DFT results

We ran DFT (r2SCAN) on the (111) surface of Mn3Ir in Pm-3m (8.2 Å film) and found that its DOS near E_F (about ±0.2 eV) is 0.714 states/eV per atom and its electron spin polarization in an energy window around E_F is -14.06 %. When Mg3Au2Ag2 in R-3m is calculated with DFT-PBEsol, the DOS near E_F (about ±0.2 eV) is 0.285 states/eV per atom. When Ti3MoNi2(110) surface in P4/mmm (film thickness 6.6 Å) is calculated with r²SCAN+rVV10, the DOS near E_F (about ±0.2 eV) is 1.135 states/eV per atom. When a sheet of NiSe in R-3m (2 layers) is calculated with DFT (r2SCAN), the DOS near E_F (about ±0.2 eV) is 0.760 states/eV per atom. When a (0001) thin film of MgFe6Ge4 (about 13 Å thick, orientation given in the ordered crystal's axes, with silicon in place of the outermost germanium) is calculated with hybrid DFT (HSE06), the DOS near E_F (about ±0.2 eV) is 0.302 states/eV per atom, the electron spin polarization in an energy window around E_F is -24.96 % and the largest single-site spin moment (m_max) is 3.039 Bohr magnetons. When TiTa2Ru4Al(11-20) surface in R-3m (film thickness 6.5 Å) is calculated with r²SCAN+SOC, the DOS near E_F (about ±0.2 eV) is 0.719 states/eV per atom. We ran DFT-PBEsol on NbNi(110) surface in P4/mmm (film thickness 9.6 Å) and found that its DOS near E_F (about ±0.2 eV) is 1.054 states/eV per atom. We ran DFT-PBEsol on Ta5W4Pt(101) surface in P4/mmm (film thickness 12.7 Å) and found that its DOS near E_F (about ±0.2 eV) is 0.796 states/eV per atom. When Si4CGe3 in P3m1 is calculated with DFT (r2SCAN), the DOS near E_F (about ±0.2 eV) is 0.103 states/eV per atom. We ran hybrid DFT (HSE06) on a (110) thin film of MgAuSb (film thickness ~11 Å, plane indexed on the ordered lattice) and found that its DOS near E_F (about ±0.2 eV) is 0.165 states/eV per atom. When Ca2MgAg3(10-10) surface in P-3m1 (film thickness 4.3 Å) is calculated with DFT (r2SCAN), the DOS near E_F (about ±0.2 eV) is 0.439 states/eV per atom. When a (110) thin film of Ir4Zn5 (slab thickness ca. 11 Å, Miller indices {100} in the underlying cubic lattice, Li substitution at the outermost Zn positions) is calculated with hybrid DFT (HSE06), the DOS near E_F (about ±0.2 eV) is 0.569 states/eV per atom. We ran HISS on Co3Pd in P63/mmc and found that its DOS near E_F (about ±0.2 eV) is 0.328 states/eV per atom and its electron spin polarization in an energy window around E_F is -39.46 %. When VPd in P4/nmm is calculated with DFT (LDA), the DOS near E_F (about ±0.2 eV) is 1.035 states/eV per atom. We ran SCAN+rVV10 on a (100) thin film of CaNiPN (about 7 Å thick, orientation given in the ordered crystal's axes, with lead in place of the outermost calcium) and found that its DOS near E_F (about ±0.2 eV) is 0.407 states/eV per atom. We ran DFT-PBEsol on LaO2(100) surface in P-1 (film thickness 8.8 Å) and found that its DOS near E_F (about ±0.2 eV) is 0.726 states/eV per atom. We ran DFT-PBEsol on BaPt2Sb2 in C2/m and found that its DOS near E_F (about ±0.2 eV) is 0.560 states/eV per atom. We ran DFT-PBEsol on a (11-20) thin film of Zr2WVC4 (~8 Å thick) and found that its DOS near E_F (about ±0.2 eV) is 0.404 states/eV per atom. When the (100) surface of Ni8Sb in I4/mmm (11.3 Å film) is calculated with GAM, the DOS near E_F (about ±0.2 eV) is 1.574 states/eV per atom, the electron spin polarization in an energy window around E_F is -68.97 % and the largest single-site spin moment (m_max) is 0.668 Bohr magnetons. When Ca3Zn2Ge4(010) surface in C2/m (film thickness 4.2 Å) is calculated with DFT (r2SCAN), the DOS near E_F (about ±0.2 eV) is 0.466 states/eV per atom. We ran SOGGA on a (110) thin film of AgCu3 (slab thickness ca. 8 Å, Miller indices {100} in the underlying cubic lattice, Rh substitution at the outermost Ag positions) and found that its DOS near E_F (about ±0.2 eV) is 0.543 states/eV per atom. We ran r²SCAN+SOC on PtSn2(010) surface in P21/c (film thickness 6.6 Å) and found that its DOS near E_F (about ±0.2 eV) is 0.488 states/eV per atom. We ran DFT (LDA) on MgY3Ir2 in P4/mmm and found that its DOS near E_F (about ±0.2 eV) is 0.586 states/eV per atom. We ran SCAN+rVV10 on the (0001) surface of TaNi3 in R-3m (6.4 Å film) and found that its DOS near E_F (about ±0.2 eV) is 0.646 states/eV per atom.